Calculated properties

r2SCAN run on Sr₈Mn₂PtN₈ in C2/m finished: Fermi-level DOS projected onto Sr 4d orbitals (per eV per Sr atom) = 0.15, Fermi-level DOS projected onto Mn 3d orbitals (per eV per Mn atom) = 0.96, Fermi-level DOS projected onto Pt 5d orbitals (per eV per Pt atom) = 0.81, Fermi-level DOS projected onto N 2p orbitals (per eV per N atom) = 0.41
r2SCAN run on PdPtGa2 in P21 finished: imaginary part of the interband dielectric function at 3 eV = 16, imaginary part of the interband dielectric function at 5 eV = 7.1
r2SCAN run on LaNbNi₂Sn₂ in Pmn2₁ finished: me* along c = 0.45 m0, electron effective mass along a = 0.79 m0, me* along b = 2.5 m0
r2SCAN run on CaYAl₆ in Pmm2 finished: Fermi-level DOS projected onto Ca 3d orbitals (per eV per Ca atom) = 0.32, Fermi-level DOS projected onto Y 4d orbitals (per eV per Y atom) = 0.79, Fermi-level DOS projected onto Al 3p orbitals (per eV per Al atom) = 0.27
HSE06 run on KPuGe₂Br₈ in P-1 finished: computed smallest direct band-gap energy Eg,dir = 2.97 eV
r2SCAN run on MgAg₅In₂ in I4/mmm finished: imaginary part of the interband dielectric function at 0.5 eV = 59, imaginary part of the interband dielectric function at 0.75 eV = 21, imaginary part of the interband dielectric function at 1 eV = 25, imaginary part of the interband dielectric function at 1.25 eV = 32, imaginary part of the interband dielectric function at 1.5 eV = 21, imaginary part of the interband dielectric function at 2 eV = 7.9
r2SCAN run on Sc₈TiGa₂ in C2/m finished: net spin moment = 0.00 μ_B/atom
HSE06 run on Fr₃Ce(PO₄)₂ in P-3m1 finished: computed E_gap = 4.13 eV
r2SCAN run on Zr4GaSn in P4/mcc finished: C_abs/V of a small sphere in water (400–700 nm) = 16 μm²/μm³, C_abs/V of a small sphere in water (700–1350 nm) = 6.3 μm²/μm³
r²SCAN shifted to the HSE06 gap run on Ho₂O₂(CN₂) in P-3m1 finished: n(0) = 1.95, optical dielectric constant = 3.80, RI at 589 nm = 1.98, long-wavelength refractive-index anisotropy = 0.328, double refraction for 589 nm light = 0.358, νd = 39
r²SCAN+rVV10 run on Sb3Te2S in P-3m1 finished: single-crystal elastic constant C11 = 87.1 GPa, single-crystal elastic constant C12 = 22.8 GPa, single-crystal elastic constant C13 = 20.7 GPa, single-crystal elastic constant C33 = 26.8 GPa, single-crystal elastic constant C44 = 19.0 GPa, single-crystal elastic constant C14 = 10.6 GPa
r2SCAN run on Y2ZrInO in P4/mmm finished: single-crystal elastic constant C11 = 150 GPa, single-crystal elastic constant C12 = 38.2 GPa, single-crystal elastic constant C13 = 72.2 GPa, single-crystal elastic constant C33 = 214 GPa, single-crystal elastic constant C44 = 48.6 GPa, single-crystal elastic constant C66 = 37.6 GPa
r2SCAN run on SrCaPd₄Sn₂ in P-6m2 finished: imaginary part of the interband dielectric function at 3 eV = 6.6, imaginary part of the interband dielectric function at 5 eV = 6.0
r2SCAN run on LaNi4Pt in Cmmm finished: average La Bader charge = 1.56 e, average Ni Bader charge = -0.14 e, average Pt Bader charge = -0.98 e
r2SCAN run on MgIrAgZn in F-43m finished: N(EF) including spin-orbit coupling = 0.34 per eV per atom
r²SCAN+rVV10 run on Tl₂PuSnSe₄ in P2/m finished: enthalpy of formation = -0.91 eV per atom
r2SCAN run on Nd₄GeO₈ in Pnma finished: enthalpy of formation = -3.30 eV per atom
r²SCAN+rVV10 shifted to the HSE06 gap run on KSn₂Cl₅ in I4/mcm finished: n(0) = 2.07, optical dielectric constant = 4.29, RI at 589 nm = 2.16, long-wavelength refractive-index anisotropy = 0.069, double refraction for 589 nm light = 0.098, νd = 16
r2SCAN run on Sc₅CS₄ in I4/m finished: Fermi-level DOS projected onto Sc 3d orbitals (per eV per Sc atom) = 0.77, Fermi-level DOS projected onto C 2p orbitals (per eV per C atom) = 0.057, Fermi-level DOS projected onto S 3p orbitals (per eV per S atom) = 0.056
r2SCAN run on Pd₈Al₂Si in C2/m finished: modulus of rigidity (G) = 42.7 GPa, Young's modulus E = 118 GPa, Poisson coefficient = 0.38, crystal density = 9.53 g cm⁻³, inverse volume compressibility = 160 GPa, universal anisotropy index A^U = 1.5
r²SCAN+rVV10 run on Li₃Pb₂Cl₇ in Cmc2₁ finished: computed smallest direct band-gap energy Eg,dir = 4.05 eV, computed band gap including spin-orbit coupling = 3.31 eV
r²SCAN+rVV10 shifted to the HSE06 gap run on HgMnAl4Se8 in P-4 finished: computed absorption onset energy minus bandgap = 0.14 eV, E_onset (direct absorption, α = 10/μm) = 3.47 eV, linear absorption coefficient (direct transitions, 589 nm) = 0.00 per μm, ideal solar cell efficiency η (thickness L = 0.5 μm, direct absorption) = 6.9 %
r²SCAN+rVV10 run on K3Li3As2 in R-3m finished: electron effective mass in the ab plane = 0.21 m0, me* along c = 0.25 m0
r²SCAN+rVV10 run on CrGeS₃ in P2₁/m finished: hole eff. mass (22° from a) = 0.92 m0, hole effective mass along the b axis = 1.7 m0, hole mass along an axis tilted 12° from [101] = 3.4 m0